Relaxed structures from a DFT study of interstitial O near the interface of amorphous SiO2 on amorphous InGaZnO4 (model 2)

They can include metastable forms and reference structures, such as a clean host or a free molecule. Learned potentials proposed many of the starting structures, and made any amorphous part.

A periodic cell (Ga20In20O151Si35Zn20, charge +1, net moment 1 μB), relaxed in r2SCAN:
246
Lattice="11 0 0 0 11 0 0 0 26.7144" pbc="T T T"
In 8.401 5.756 0.074
O 3.519 9.038 0.149
In 10.967 9.027 0.053
Zn 9.013 1.167 0.216
O 6.974 1.451 0.177
Zn 10.748 3.509 0.595
O 7.226 3.947 0.555
O 6.706 6.879 0.709
Zn 5.875 0.133 0.933
O 6.787 9.459 0.879
O 9.72 10.556 1.002
Ga 2.524 10.511 1.073
Zn 2.643 7.551 1.218
O 9.712 7.823 1.307
O 4.197 0.088 1.742
Zn 2.391 2.531 1.699
O 3.918 6.196 1.653
O 9.558 2.412 1.79
O 1.414 9.177 1.794
O 1.041 4.06 2.006
O 9.081 5.315 2.097
O 1.617 0.847 2.151
In 8.466 9.249 2.254
Zn 10.575 0.727 2.409
Zn 10.686 6.574 2.358
In 5.704 6.564 2.511
In 7.895 3.407 2.582
O 1.473 6.835 2.932
O 3.52 3.304 2.996
In 2.802 5.223 3.16
O 6.634 1.995 3.43
O 7.439 7.611 3.405
Ga 4.51 10.284 3.4
O 6.746 5.047 3.632
Ga 1.617 8.597 3.609
O 8.923 10.799 3.59
O 3.517 8.753 3.666
O 6.314 10.198 3.667
In 0.038 3.616 3.759
Ga 8.484 5.964 3.829
Zn 4.842 2.399 4.016
Zn 1.932 0.848 4.235
O 0.163 1.644 4.236
O 9.134 4.035 4.41
O 4.431 6.249 4.387
O 10.061 6.7 4.436
O 3.864 0.636 4.473
Ga 7.349 0.622 4.48
O 0.952 10.024 4.615
Zn 6.571 8.554 4.88
Zn 10.162 0.145 5.123
O 1.534 4.628 5.072
Ga 5.726 5.154 5.318
Ga 3.676 7.683 5.43
O 1.775 7.768 5.532
O 4.585 3.636 5.617
O 8.65 1.286 5.733
O 4.96 9.003 5.932
O 8.963 9.223 5.943
Ga 2.765 3.603 6.112
In 0.263 6.297 6.137
O 6.644 6.766 6.098
O 7.699 9.754 6.051
O 6.162 0.998 6.247
O 2.361 1.785 6.269
In 9.039 3.26 6.427
O 7.053 4.263 6.392
In 4.278 0.116 6.504
Ga 1.139 9.478 6.456
O 0.011 10.957 6.92
O 3.981 6.659 7.012
O 9.561 5.325 7.123
Zn 6.082 2.766 7.229
Ga 7.753 5.839 7.295
O 2.719 9.896 7.272
Zn 7.829 0.529 7.415
Ga 0.891 1.484 7.419
O 10.891 3.022 7.433
Zn 5.555 7.77 7.472
O 0.011 8.307 7.517
Ga 9.255 8.825 7.796
O 2.82 4.085 7.877
O 8.016 2.354 8.16
O 1.104 6.064 8.219
Ga 2.997 5.913 8.347
O 8.226 7.436 8.352
O 4.429 0.652 8.587
Zn 0.068 4.468 8.74
O 8.455 10.195 8.709
Zn 3.341 2.49 8.864
O 5.406 3.095 9.001
O 7.185 5.296 9.035
O 5.443 8.79 9.013
O 1.667 1.415 9.087
In 3.56 9.751 9.187
Ga 0.729 7.801 9.284
O 2.609 7.784 9.575
Ga 8.598 2.723 9.85
O 4.173 5.769 9.803
Ga 8.717 6.172 9.81
Ga 5.669 4.675 9.909
O 0.464 9.567 10.083
Zn 9.81 10.606 10.1
O 9.964 1.53 10.161
O 9.483 4.397 10.17
O 10.321 7.088 10.215
In 5.291 1.383 10.431
In 6.939 8.892 10.4
Ga 0.704 1.991 10.521
O 3.67 2.639 10.837
O 1.039 3.826 10.791
O 7.348 2.152 11.115
Ga 3.7 7.095 11.135
O 3.48 10.603 11.073
O 7.889 7.097 11.188
O 6.066 10.646 11.309
O 8.672 9.727 11.511
Ga 2.739 3.931 11.645
O 5.925 4.75 11.736
O 5.329 7.894 11.836
In 1.565 10.123 11.752
Zn 10.58 4.671 11.928
O 0.904 1.112 12.103
O 2.997 5.693 12.229
In 9.666 7.954 12.24
O 2.729 8.271 12.308
In 7.575 0.383 12.493
Zn 6.934 3.401 12.678
O 10.798 6.314 12.829
In 6.704 6.403 12.792
In 4.375 9.664 12.786
Zn 1.475 7.057 13.196
O 0.304 9.073 13.301
O 2.58 3.427 13.41
O 6.167 1.87 13.497
O 8.089 4.749 13.531
O 10.344 3.476 13.605
O 8.998 0.723 13.832
O 8.175 7.595 13.823
O 2.442 10.502 13.807
In 0.952 2.108 13.898
O 5.647 10.501 14.167
In 3.46 5.072 14.27
O 5.271 6.232 14.392
Si 1.136 9.862 14.492
Si 9.181 4.108 14.581
Si 5.613 1.012 14.768
O 0.172 0.083 15
O 2.174 6.506 15.086
Si 9.528 10.996 15.144
O 4.145 1.521 15.236
O 8.97 9.507 15.333
O 8.302 3.035 15.423
Si 8.173 8.117 15.356
O 4.027 8.248 15.6
O 1.644 2.495 15.734
Si 5.299 7.244 15.698
O 9.86 5.026 15.752
O 6.602 8.155 15.781
O 1.433 8.916 15.756
O 6.599 1.169 16.055
Si 3.167 2.414 16.146
O 3.895 3.98 16.149
Si 2.526 7.774 16.059
O 9.191 0.803 16.491
Si 7.99 1.875 16.5
O 8.867 7.243 16.501
O 5.094 6.225 16.939
Si 9.402 5.845 17.083
Si 4.656 4.75 17.428
O 2.565 7.527 17.636
O 3.171 1.95 17.677
O 5.922 3.9 17.868
O 8.237 5.081 17.904
O 7.985 2.439 18.008
O 10.564 6.178 18.156
O 0.748 0.782 18.406
Si 7.406 3.847 18.526
O 3.627 4.843 18.64
Si 2.016 1.772 18.791
Si 2.58 7.924 19.208
O 1.392 3.19 19.251
O 9.863 9.776 19.253
O 2.995 9.46 19.472
Si 10.851 0.053 19.562
Si 10.854 6.553 19.716
O 1.128 7.537 19.779
O 2.885 1.088 19.977
O 3.648 7.042 20.02
O 7.378 3.875 20.134
Si 3.791 5.449 20.146
O 9.918 1.136 20.351
O 9.681 7.427 20.433
O 0.12 5.151 20.504
Si 2.553 10.611 20.536
Si 9.283 8.991 20.599
O 0.955 10.51 20.631
Si 1.252 3.992 20.651
O 5.252 5.222 20.717
O 2.649 4.734 21.027
O 7.689 9.051 20.957
Si 6.491 4.446 21.369
Si 9.385 0.59 21.792
O 0.977 2.865 21.779
O 9.812 9.977 21.835
O 7.763 0.539 21.898
O 3.179 10.495 21.992
O 7.329 5.482 22.249
Si 7.229 10.012 22.213
O 5.879 3.243 22.256
O 5.638 9.88 22.312
O 10.031 1.516 22.945
Si 4.395 10.614 23.024
Si 0.456 2.262 23.173
O 4.876 1.105 23.402
O 9.604 4.962 23.397
O 8.829 7.391 23.365
Si 8.255 5.871 23.511
Si 5.309 2.634 23.618
O 7.825 9.716 23.704
O 1.38 1.213 24.019
O 3.953 3.373 24.182
O 0.476 3.475 24.23
O 0.917 6.012 24.27
Si 8.867 8.662 24.368
O 3.886 9.919 24.384
Si 10.768 4.886 24.487
O 6.455 2.822 24.767
O 3.194 7.351 24.802
O 10.296 9.189 24.834
O 7.549 5.625 24.916
Si 2.031 6.377 25.384
O 5.57 8.301 25.438
Si 3.99 8.653 25.367
Si 1.198 1.265 25.64
Si 3.452 3.53 25.707
O 8.165 8.166 25.78
O 2.727 4.959 25.907
O 10.232 4.901 26.044
O 10.78 1.827 26.194
O 2.375 2.358 26.249
O 1.514 10.803 26.249
Si 6.352 2.908 26.384
Si 6.736 8.229 26.52
O 1.275 7.148 26.59
O 4.745 3.189 26.677

A periodic cell (Ga20In20O151Si35Zn20, net moment 2 μB), relaxed in r2SCAN:
246
Lattice="11 0 0 0 11 0 0 0 26.7144" pbc="T T T"
In 8.251 5.658 0.039
O 3.43 9.024 0.086
In 10.955 9.09 0.148
Zn 9.372 1.236 0.247
Zn 10.895 3.732 0.578
O 7.117 3.896 0.586
O 5.233 1.957 0.688
O 6.652 6.871 0.747
O 6.753 9.481 0.884
Zn 6.004 0.287 1.037
O 7.666 1.25 1.004
Ga 2.658 10.528 1.13
Zn 2.583 7.551 1.171
O 9.914 10.633 1.151
O 9.688 7.969 1.433
Zn 2.672 2.602 1.627
O 3.878 6.29 1.729
O 1.475 9.244 1.839
O 9.88 2.557 1.894
O 4.349 10.738 1.864
O 1.213 4.112 1.982
O 9.081 5.299 2.011
O 1.861 0.941 2.207
In 8.369 9.3 2.339
In 7.913 3.147 2.449
Zn 10.588 6.644 2.43
Zn 10.844 0.756 2.452
In 5.69 6.568 2.591
O 1.413 6.864 2.917
O 3.595 3.349 3.091
In 2.777 5.253 3.195
O 7.436 7.543 3.458
Ga 4.644 10.132 3.541
In 0.044 3.546 3.623
O 6.721 4.958 3.607
Ga 1.622 8.588 3.63
O 8.979 10.861 3.632
O 6.692 2.003 3.654
Ga 8.449 5.82 3.772
O 3.506 8.707 3.829
O 6.468 10.087 3.807
Zn 4.872 2.368 4.061
Zn 2.059 0.896 4.299
O 0.249 1.608 4.275
O 9.15 3.954 4.35
O 9.989 6.623 4.441
O 4.423 6.183 4.452
O 3.981 0.551 4.555
Ga 7.377 0.573 4.581
O 0.885 9.991 4.644
Zn 10.191 0.056 5.134
O 1.529 4.606 5.065
Zn 6.935 8.52 5.15
Ga 5.757 5.059 5.3
Ga 3.706 7.653 5.479
O 1.752 7.73 5.561
O 4.62 3.574 5.711
O 8.764 1.198 5.778
O 5.07 8.941 5.983
Ga 2.776 3.605 6.114
In 0.245 6.25 6.089
O 8.328 9.475 6.111
O 6.623 6.643 6.162
O 6.292 0.862 6.307
O 2.379 1.781 6.262
In 9.085 3.217 6.372
O 7.106 4.157 6.381
Ga 1.109 9.402 6.482
In 4.39 10.964 6.551
O 0.018 10.938 6.917
O 9.572 5.254 7.134
O 3.935 6.666 7.073
Zn 6.15 2.669 7.243
Ga 7.748 5.721 7.328
O 2.708 9.833 7.272
Zn 7.924 0.338 7.411
Ga 0.923 1.459 7.403
O 10.886 2.964 7.448
Zn 5.563 7.675 7.521
O 10.876 8.291 7.484
Ga 9.052 8.761 7.596
O 2.78 4.07 7.894
O 8.045 2.247 8.13
O 1.056 6.059 8.202
Ga 2.948 5.899 8.383
O 8.201 7.327 8.364
O 4.433 0.565 8.592
Zn 10.998 4.468 8.674
Zn 3.352 2.467 8.848
O 8.388 10.047 8.824
O 5.405 3.016 8.992
O 1.684 1.384 9.083
O 7.192 5.173 9.075
O 5.416 8.701 9.064
Ga 0.651 7.768 9.245
In 3.528 9.664 9.193
O 2.563 7.706 9.589
Ga 8.608 2.663 9.818
O 4.152 5.7 9.827
Ga 8.705 6.123 9.83
Ga 5.645 4.597 9.923
O 0.499 9.531 10.055
Zn 9.83 10.521 10.071
O 9.964 1.459 10.161
O 9.495 4.341 10.167
O 10.315 7.03 10.259
In 7.013 8.896 10.335
In 5.28 1.301 10.428
Ga 0.699 1.947 10.509
O 3.696 2.605 10.832
O 1.045 3.765 10.84
O 7.357 2.111 11.103
Ga 3.687 7.042 11.146
O 3.489 10.552 11.075
O 7.87 7.072 11.192
O 6.089 10.588 11.326
O 8.715 9.694 11.557
Ga 2.745 3.875 11.656
O 5.906 4.695 11.755
In 1.565 10.073 11.757
Zn 10.588 4.632 11.925
O 5.3 7.83 11.87
O 0.907 1.064 12.098
O 2.975 5.644 12.249
In 9.655 7.9 12.262
O 2.711 8.229 12.315
In 7.621 0.358 12.467
Zn 6.939 3.353 12.674
In 6.68 6.369 12.784
In 4.393 9.609 12.778
O 10.779 6.257 12.869
Zn 1.464 7.003 13.19
O 0.29 9.032 13.306
O 2.615 3.361 13.425
O 6.184 1.813 13.497
O 8.084 4.701 13.544
O 10.35 3.438 13.633
O 8.153 7.548 13.838
O 2.427 10.463 13.817
O 8.982 0.713 13.869
In 0.959 2.062 13.892
O 5.622 10.449 14.195
In 3.46 5.028 14.275
O 5.267 6.182 14.412
Si 1.121 9.819 14.495
Si 9.182 4.077 14.597
Si 5.619 0.965 14.77
O 0.158 0.036 15.018
O 2.162 6.449 15.098
O 4.155 1.486 15.243
Si 9.514 10.965 15.166
O 8.945 9.477 15.343
Si 8.143 8.088 15.362
O 8.31 3.016 15.466
O 4.005 8.202 15.607
O 1.647 2.449 15.736
Si 5.282 7.206 15.706
O 9.852 5.013 15.766
O 6.573 8.134 15.788
O 1.413 8.865 15.758
O 6.598 1.139 16.066
Si 3.17 2.372 16.149
Si 2.505 7.724 16.061
O 3.901 3.937 16.163
O 9.182 0.766 16.521
Si 7.984 1.846 16.525
O 8.818 7.213 16.519
O 5.085 6.194 16.956
Si 9.389 5.828 17.095
Si 4.652 4.715 17.438
O 2.542 7.487 17.642
O 3.167 1.902 17.682
O 5.924 3.886 17.902
O 8.256 5.04 17.942
O 7.965 2.403 18.041
O 10.548 6.21 18.158
O 0.726 0.765 18.416
Si 7.406 3.819 18.565
O 3.61 4.801 18.64
Si 2.005 1.744 18.792
O 1.387 3.175 19.223
Si 2.589 7.885 19.212
O 9.819 9.79 19.289
O 3.001 9.423 19.47
Si 10.839 0.042 19.581
Si 10.838 6.55 19.726
O 1.151 7.481 19.811
O 2.859 1.052 19.988
O 3.687 7.01 19.998
Si 3.764 5.412 20.144
O 7.371 3.87 20.176
O 9.957 1.138 20.407
O 0.053 5.117 20.477
O 9.691 7.443 20.464
Si 2.541 10.566 20.537
Si 1.209 3.982 20.618
O 0.946 10.443 20.612
Si 9.28 9.002 20.651
O 5.18 5.088 20.763
O 2.574 4.766 21.007
O 7.691 9.078 21.014
Si 6.503 4.472 21.417
O 0.967 2.842 21.732
Si 9.439 0.598 21.858
O 9.833 9.977 21.887
O 7.819 0.573 21.963
O 3.144 10.427 22.002
O 7.277 5.659 22.165
O 5.638 10.016 22.285
Si 7.233 10.062 22.255
O 6.063 3.326 22.46
O 10.103 1.516 23.008
Si 4.37 10.706 23
O 4.709 1.254 23.249
Si 0.496 2.342 23.183
O 9.46 4.939 23.355
O 8.834 7.416 23.438
Si 8.167 5.926 23.491
Si 5.229 2.707 23.685
O 7.77 9.719 23.752
O 1.492 1.377 24.038
O 3.871 3.561 24.061
O 0.499 3.654 24.116
O 0.625 6.288 24.139
Si 10.665 4.994 24.406
Si 8.82 8.688 24.448
O 3.988 10.052 24.414
O 3.02 7.57 24.617
O 7.415 5.619 24.862
O 10.207 9.298 24.942
O 6.171 2.673 25.014
Si 1.801 6.66 25.189
Si 3.952 8.722 25.32
Si 3.323 3.922 25.541
O 5.497 8.241 25.46
O 2.38 5.201 25.644
Si 1.374 1.438 25.665
O 8.1 8.131 25.818
O 10.162 4.966 25.975
O 10.933 2.007 26.166
O 2.488 2.614 26.212
O 1.69 0.011 26.312
O 4.599 4.196 26.483
O 1.167 7.34 26.509
Si 5.87 3.164 26.552
Si 6.666 8.225 26.561

A periodic cell (Ga20In20O151Si35Zn20, charge -2), relaxed in r2SCAN:
246
Lattice="11 0 0 0 11 0 0 0 26.7144" pbc="T T T"
In 8.233 5.678 0.064
O 3.471 8.966 0.094
In 10.964 8.991 0.142
Zn 9.367 1.136 0.194
Zn 10.94 3.664 0.586
O 6.965 4.009 0.588
O 5.049 2.061 0.727
O 6.638 6.919 0.749
O 7.647 1.459 0.776
O 6.821 9.52 0.888
Zn 6.11 0.395 1.079
Ga 2.671 10.494 1.074
O 9.981 10.54 1.096
Zn 2.612 7.513 1.215
O 9.74 7.769 1.386
Zn 3.339 2.203 1.602
O 3.896 6.203 1.722
O 1.499 9.24 1.802
O 4.371 10.796 1.813
O 9.976 2.511 1.923
O 8.944 5.17 2.002
O 1.917 0.96 2.104
O 0.887 4.571 2.062
In 7.941 3.064 2.269
Zn 10.736 6.398 2.337
In 8.482 9.203 2.303
Zn 10.867 0.722 2.396
In 5.692 6.554 2.606
O 1.505 6.943 2.979
O 3.428 3.258 3.194
In 2.734 5.217 3.182
O 6.663 1.977 3.521
O 7.452 7.539 3.457
Ga 4.644 10.19 3.506
In 0.001 3.53 3.631
Ga 1.667 8.655 3.618
O 8.977 10.771 3.573
O 6.671 4.985 3.681
Ga 8.446 5.763 3.754
O 3.553 8.739 3.81
O 6.431 10.103 3.855
Zn 4.913 2.435 4.134
Zn 2.088 0.93 4.205
O 0.301 1.605 4.242
O 9.117 3.945 4.375
O 10.028 6.558 4.36
O 3.971 0.604 4.52
Ga 7.441 0.583 4.462
O 4.385 6.203 4.47
O 0.987 10.034 4.64
Zn 10.202 0.118 5.093
O 1.517 4.608 5.109
Zn 6.902 8.556 5.125
Ga 5.733 5.122 5.346
Ga 3.696 7.673 5.484
O 1.764 7.758 5.623
O 8.692 1.251 5.708
O 4.604 3.617 5.738
In 0.255 6.263 6.031
O 5.024 8.964 6.033
Ga 2.76 3.603 6.133
O 6.622 6.697 6.201
O 8.252 9.495 6.161
O 6.195 0.931 6.328
O 2.414 1.775 6.342
In 9.028 3.202 6.363
O 7.071 4.204 6.445
In 4.33 0.022 6.534
Ga 1.104 9.444 6.475
O 10.996 10.932 6.946
O 9.568 5.285 7.14
O 3.946 6.661 7.097
Zn 7.87 0.343 7.307
Zn 6.137 2.679 7.27
O 2.686 9.88 7.311
Ga 0.904 1.445 7.411
O 10.855 2.951 7.44
Ga 7.743 5.756 7.351
Zn 5.545 7.723 7.532
O 10.865 8.304 7.496
Ga 9.058 8.798 7.598
O 2.765 4.066 7.924
O 8.046 2.247 8.153
O 1.056 6.078 8.219
Ga 2.944 5.888 8.384
O 8.218 7.367 8.412
O 4.416 0.58 8.635
Zn 10.947 4.502 8.576
O 8.383 10.091 8.827
Zn 3.33 2.448 8.857
O 5.399 3.041 9.029
O 1.642 1.396 9.117
O 7.186 5.218 9.118
O 5.405 8.675 9.131
Ga 0.65 7.774 9.233
In 3.535 9.679 9.198
O 2.561 7.731 9.619
Ga 8.608 2.689 9.808
Ga 8.715 6.151 9.848
Ga 5.638 4.622 9.939
O 4.12 5.692 9.863
Zn 9.861 10.558 10.013
O 0.495 9.534 10.079
O 9.505 4.366 10.17
O 9.938 1.485 10.258
O 10.337 7.035 10.299
In 7.073 8.944 10.282
In 5.294 1.318 10.425
Ga 0.686 1.968 10.544
O 3.682 2.581 10.866
O 1.051 3.76 10.938
O 7.36 2.154 11.122
O 3.493 10.545 11.102
Ga 3.667 7.06 11.152
O 7.877 7.111 11.213
O 6.117 10.604 11.341
O 8.755 9.725 11.55
Ga 2.769 3.876 11.68
O 5.884 4.716 11.787
In 1.568 10.074 11.77
Zn 10.591 4.673 11.912
O 5.269 7.816 11.923
O 0.908 1.06 12.129
O 2.958 5.655 12.275
In 9.662 7.927 12.264
O 2.691 8.235 12.347
In 7.692 0.406 12.41
Zn 6.918 3.368 12.688
In 6.676 6.398 12.784
In 4.415 9.618 12.771
O 10.751 6.268 12.918
Zn 1.451 6.999 13.189
O 0.28 9.046 13.339
O 6.216 1.798 13.514
O 2.661 3.364 13.463
O 8.072 4.71 13.574
O 10.348 3.439 13.65
O 2.428 10.473 13.848
O 8.971 0.701 13.907
In 0.978 2.086 13.892
O 8.145 7.575 13.859
O 5.587 10.435 14.243
In 3.483 5.054 14.274
O 5.289 6.189 14.456
Si 1.124 9.827 14.517
Si 9.181 4.077 14.605
Si 5.63 0.956 14.776
O 0.161 0.035 15.061
O 2.164 6.446 15.117
O 4.175 1.512 15.249
Si 9.522 10.962 15.195
Si 8.14 8.095 15.384
O 8.956 9.475 15.404
O 8.309 3.022 15.49
Si 5.289 7.214 15.742
O 4.006 8.199 15.655
O 1.649 2.452 15.751
O 9.858 5.004 15.782
O 6.575 8.148 15.835
O 1.417 8.867 15.784
O 6.601 1.131 16.085
Si 3.178 2.385 16.147
Si 2.502 7.718 16.077
O 3.904 3.952 16.18
O 9.187 0.771 16.549
Si 7.984 1.843 16.537
O 8.805 7.198 16.534
O 5.095 6.203 16.999
Si 9.393 5.821 17.103
Si 4.656 4.718 17.454
O 3.176 1.899 17.679
O 2.528 7.455 17.659
O 5.932 3.89 17.913
O 8.274 5.032 17.97
O 7.961 2.397 18.058
O 10.561 6.215 18.155
O 0.731 0.75 18.402
Si 7.41 3.815 18.581
O 3.614 4.782 18.659
Si 2.008 1.731 18.779
O 1.387 3.16 19.212
Si 2.592 7.856 19.224
O 9.822 9.77 19.27
O 3.001 9.398 19.462
Si 10.837 0.026 19.564
Si 10.838 6.534 19.728
O 1.161 7.451 19.84
O 2.86 1.03 19.973
O 3.696 6.985 20.012
O 7.366 3.864 20.189
Si 3.755 5.384 20.166
O 9.948 1.125 20.375
O 0.03 5.09 20.459
O 9.692 7.433 20.455
Si 2.541 10.545 20.528
Si 1.188 3.957 20.612
Si 9.278 8.992 20.64
O 0.945 10.425 20.592
O 5.154 5.029 20.802
O 2.542 4.757 21.007
O 7.69 9.059 20.999
Si 6.5 4.443 21.446
O 0.938 2.809 21.705
Si 9.418 0.596 21.83
O 7.797 0.554 21.907
O 9.831 9.979 21.859
O 3.151 10.388 21.983
O 7.256 5.653 22.169
Si 7.233 10.043 22.247
O 5.639 9.967 22.285
O 6.109 3.28 22.48
O 10.057 1.527 22.975
Si 4.369 10.669 22.995
O 4.712 1.219 23.198
Si 0.464 2.332 23.172
O 9.45 4.954 23.343
O 8.797 7.427 23.4
Si 8.154 5.931 23.495
Si 5.215 2.669 23.679
O 7.806 9.742 23.733
O 1.455 1.351 23.991
O 3.852 3.539 23.959
O 0.475 3.659 24.071
O 0.59 6.309 24.131
Si 10.648 4.995 24.414
Si 8.834 8.681 24.438
O 3.974 10.024 24.402
O 3.042 7.546 24.598
O 7.415 5.63 24.866
O 10.248 9.237 24.904
O 6.095 2.603 25.04
Si 1.804 6.646 25.16
Si 3.974 8.695 25.32
Si 3.296 3.903 25.449
O 5.537 8.278 25.437
O 2.329 5.161 25.539
Si 1.402 1.416 25.638
O 8.11 8.146 25.804
O 10.148 4.935 25.972
O 2.506 2.597 26.109
O 10.966 1.973 26.156
O 1.775 10.98 26.222
O 4.573 4.269 26.339
O 1.22 7.301 26.507
Si 5.791 3.192 26.555
Si 6.685 8.272 26.574

A periodic cell (Ga20In20O151Si35Zn20, charge +2), relaxed in r2SCAN:
246
Lattice="11 0 0 0 11 0 0 0 26.7144" pbc="T T T"
In 8.369 5.72 0.041
In 10.979 9.039 0.064
Zn 9.01 1.179 0.216
O 6.976 1.444 0.192
O 3.527 9.037 0.165
Zn 10.748 3.521 0.592
O 7.22 3.933 0.563
O 6.707 6.87 0.716
Zn 5.876 0.116 0.925
O 6.805 9.454 0.88
O 9.725 10.579 1.031
Ga 2.539 10.516 1.084
Zn 2.644 7.562 1.23
O 9.739 7.878 1.358
Zn 2.388 2.53 1.687
O 3.915 6.2 1.654
O 4.204 0.094 1.753
O 9.564 2.425 1.804
O 1.424 9.192 1.806
O 1.043 4.061 2.01
O 9.087 5.335 2.074
O 1.62 0.848 2.19
Zn 10.69 6.57 2.348
In 8.454 9.259 2.282
Zn 10.563 0.74 2.437
In 5.703 6.578 2.517
In 7.886 3.402 2.59
O 1.479 6.848 2.915
O 3.495 3.284 3.018
In 2.796 5.218 3.151
O 7.442 7.616 3.417
Ga 4.522 10.272 3.405
O 6.637 1.991 3.455
O 6.748 5.052 3.623
Ga 1.612 8.607 3.621
O 8.938 10.838 3.59
O 3.517 8.748 3.66
O 6.331 10.19 3.659
In 0.033 3.611 3.758
Ga 8.489 5.97 3.813
Zn 4.839 2.386 4.016
O 0.147 1.63 4.248
Zn 1.936 0.874 4.275
O 9.13 4.043 4.398
O 4.428 6.24 4.38
O 10.079 6.687 4.415
O 3.87 0.618 4.487
Ga 7.34 0.614 4.519
O 0.942 10.035 4.631
Zn 6.621 8.564 4.927
O 1.53 4.64 5.058
Zn 10.138 0.095 5.154
Ga 5.73 5.156 5.308
Ga 3.678 7.677 5.417
O 1.776 7.776 5.524
O 4.592 3.634 5.616
O 8.673 1.31 5.741
O 4.953 9.001 5.926
O 9.01 9.277 5.915
O 7.694 9.83 6.02
Ga 2.768 3.625 6.094
In 0.257 6.307 6.137
O 6.634 6.772 6.096
O 6.167 1.011 6.237
O 2.328 1.812 6.216
In 9.035 3.286 6.426
O 7.052 4.271 6.388
In 4.312 0.075 6.508
Ga 1.141 9.482 6.469
O 0.025 10.982 6.927
O 3.975 6.653 7.002
O 9.55 5.341 7.109
Zn 6.077 2.772 7.209
Ga 7.747 5.854 7.293
O 2.718 9.911 7.28
Zn 7.843 0.51 7.405
Ga 0.888 1.52 7.402
O 10.873 3.043 7.446
Zn 5.537 7.767 7.474
O 0.007 8.315 7.513
Ga 9.23 8.83 7.737
O 2.82 4.085 7.866
O 7.973 2.347 8.157
O 1.099 6.065 8.208
Ga 2.99 5.923 8.345
O 8.224 7.441 8.35
O 4.435 0.664 8.584
O 8.451 10.182 8.709
Zn 0.08 4.475 8.765
Zn 3.372 2.5 8.851
O 5.387 3.106 8.983
O 7.182 5.294 9.029
O 5.44 8.805 9.002
O 1.694 1.456 9.059
In 3.552 9.75 9.195
Ga 0.722 7.811 9.28
O 2.608 7.777 9.562
Ga 8.593 2.712 9.846
O 4.165 5.762 9.799
Ga 8.719 6.169 9.809
Ga 5.67 4.687 9.912
O 9.976 1.525 10.108
O 0.48 9.578 10.072
Zn 9.81 10.594 10.091
O 9.474 4.388 10.168
O 10.326 7.08 10.215
In 5.291 1.358 10.45
In 6.952 8.887 10.38
Ga 0.705 1.995 10.501
O 3.689 2.662 10.814
O 1.039 3.832 10.768
O 7.34 2.135 11.103
Ga 3.701 7.091 11.134
O 3.487 10.621 11.073
O 7.888 7.094 11.182
O 6.07 10.623 11.307
O 8.678 9.725 11.506
Ga 2.733 3.946 11.632
O 5.93 4.742 11.731
O 5.328 7.886 11.826
In 1.566 10.127 11.754
Zn 10.564 4.651 11.932
O 0.904 1.118 12.08
O 2.993 5.697 12.23
In 9.661 7.958 12.245
O 2.729 8.277 12.291
In 7.559 0.358 12.514
Zn 6.943 3.392 12.676
O 10.817 6.314 12.79
In 6.705 6.397 12.792
In 4.378 9.652 12.789
Zn 1.483 7.064 13.206
O 0.311 9.059 13.297
O 2.59 3.412 13.385
O 6.149 1.869 13.48
O 8.104 4.742 13.509
O 10.354 3.477 13.601
O 9.007 0.728 13.815
O 8.185 7.579 13.819
O 2.439 10.503 13.795
In 0.955 2.097 13.889
O 5.661 10.503 14.152
In 3.457 5.057 14.275
O 5.269 6.22 14.383
Si 1.138 9.859 14.49
Si 9.185 4.107 14.578
Si 5.608 1.014 14.764
O 0.172 0.083 14.984
O 2.173 6.506 15.075
Si 9.527 10.997 15.132
O 4.138 1.509 15.234
O 8.966 9.508 15.305
O 8.303 3.031 15.409
Si 8.175 8.113 15.351
O 4.028 8.242 15.583
O 1.647 2.51 15.715
O 9.855 5.034 15.742
Si 5.298 7.235 15.69
O 6.602 8.147 15.762
O 1.438 8.915 15.752
O 6.6 1.173 16.042
Si 3.164 2.407 16.149
O 3.895 3.97 16.147
Si 2.53 7.771 16.057
O 9.19 0.799 16.478
Si 7.991 1.876 16.493
O 8.873 7.25 16.5
O 5.09 6.218 16.929
Si 9.4 5.847 17.083
Si 4.655 4.744 17.428
O 2.57 7.525 17.632
O 3.153 1.936 17.675
O 5.922 3.892 17.86
O 8.229 5.08 17.892
O 7.99 2.439 17.998
O 10.558 6.172 18.159
O 0.736 0.776 18.417
Si 7.405 3.844 18.52
O 3.625 4.837 18.637
Si 2.007 1.763 18.8
Si 2.579 7.92 19.208
O 1.389 3.183 19.257
O 9.854 9.772 19.27
O 2.99 9.456 19.474
Si 10.844 0.047 19.577
Si 10.852 6.548 19.719
O 1.126 7.532 19.772
O 2.881 1.08 19.983
O 3.648 7.037 20.016
O 7.376 3.866 20.127
Si 3.789 5.444 20.144
O 9.913 1.128 20.371
O 9.682 7.42 20.444
O 0.119 5.147 20.509
Si 2.549 10.602 20.542
Si 9.28 8.982 20.615
O 0.951 10.503 20.642
Si 1.251 3.989 20.655
O 5.252 5.216 20.713
O 2.65 4.73 21.027
O 7.687 9.04 20.981
Si 6.495 4.447 21.361
Si 9.386 0.581 21.812
O 0.978 2.866 21.789
O 7.764 0.529 21.931
O 9.81 9.967 21.856
O 3.175 10.484 22
O 7.346 5.493 22.22
Si 7.227 10.002 22.234
O 5.89 3.255 22.269
O 5.636 9.874 22.335
O 10.037 1.507 22.964
Si 4.389 10.614 23.03
Si 0.459 2.26 23.179
O 4.862 1.111 23.399
O 9.606 4.948 23.397
O 8.856 7.379 23.381
Si 8.26 5.864 23.491
Si 5.307 2.635 23.618
O 7.816 9.693 23.729
O 1.385 1.212 24.033
O 3.954 3.379 24.193
O 0.482 3.471 24.245
O 0.915 6.014 24.283
Si 8.873 8.65 24.38
O 3.886 9.928 24.403
Si 10.771 4.882 24.486
O 6.448 2.807 24.778
O 3.196 7.353 24.821
O 7.527 5.608 24.885
O 10.291 9.205 24.857
Si 2.03 6.379 25.395
Si 3.997 8.655 25.374
O 5.577 8.305 25.451
Si 1.197 1.271 25.649
Si 3.451 3.535 25.715
O 8.181 8.128 25.795
O 2.723 4.961 25.924
O 10.223 4.903 26.044
O 10.778 1.828 26.21
O 2.371 2.363 26.268
O 1.513 10.814 26.277
Si 6.343 2.894 26.39
Si 6.748 8.22 26.524
O 1.274 7.154 26.604
O 4.739 3.183 26.692
